Simulation summary

Crystal, Case, Method, Remark, Fermi energy measured from the bottom of the conduction band in the dopant-free host with as many added electrons and a uniform neutralizing background [eV]
monoclinic β-Ga2O3 (C2/m) with 1.67% of the O atoms replaced by F (9.5×10²⁰ cm⁻³), "periodic neutral impurity centers of C_s symmetry, first shell of 3 Ga with 1 in tetrahedral coordination, pristine r2SCAN lattice vectors, non-SOC calculation", r2SCAN, "not checked against measurements; another form is close in energy, and other methods may prefer it", 1.046